[DFT (LDA)] rock salt titanium mononitride (Fm-3m), (111) biaxial strain, ε = -1.2%: electronic density of states near the Fermi level (within about 0.2 eV) = 0.388 states/eV per atom, mean Fermi velocity ⟨vF⟩ = 7.414 10⁵ m/s, free-carrier plasma energy averaged over all directions = 8.079 eV, unscreened plasma energy in the basal plane = 8.132 eV, Drude plasma energy ħω_p along the c axis = 7.971 eV, ρ × λ (directional average) = 5.823 10⁻¹⁶ Ω m²; vs experiment: unstrained TiN (Fm-3m): plasma energy = 7 eV
[DFT (PBEsol)] SrNi2Al3 (P6/mmm): electronic density of states near the Fermi level (within about 0.2 eV) = 0.818 states/eV per atom, Hill shear modulus = 47.38 GPa, Hill-averaged Young's modulus = 121.6 GPa, elastic constant C11 = 144.5 GPa, elastic constant C12 = 40.73 GPa, elastic constant C13 = 84.39 GPa